formula  case  theory  remark  result
hydroxylated α-Al₂O₃(0001) (15.3 bridging OH/nm²)  Al atom (bonded to 3 Br, and to 3 O of the surface) of intact adsorbed AlBr3, adsorbate coverage of 0.73 per nm²  HSE06 ΔSCF on r2SCAN+rVV10 geometries  not checked against measurements  ΔE_B(Al 2p3/2) relative to Al bound to 3 Br in AlBr₃(g) -3.56 eV
Si(100)-(2×1), with one H on each dimer atom  gain peak (mostly the scissor of CH2 bonded to C and Si) in the infrared difference spectrum (after less before, reacting groups only, field normal to the surface, 20 cm-1 line width) of the step Si-H* + Si(nPr)Cl3 → Si-Si(nPr)Cl2* + HCl, 1.2 nm² cell  r2SCAN+rVV10  not checked against measurements; this method's intensities are noisy on Si and Ge, and weak ones by twofold or more; the product may have lower forms  infrared intensity per cell of a single line as high as the gain peak 2.1 km/mol